First-principles data

Task: estimate the DFT (PBE) result for ordered Hf0.5Ti0.5 (C2/m) (remark: doubtful: it includes the strain energy of another functional's geometry).
Answer: energy of mixing from Hf and Ti in the P63/mmc structure 37.66 meV/atom